Simulation summary

When TaAlCa2O6 (Fm-3m) is calculated with HLE17, the CBM effective mass is 0.98 mₑ.

We ran DFT (LDA) on Li2CdSTe (P3m1) (+3% biaxial strain in the (0001) plane) and found that its CBM effective mass is 0.14 mₑ.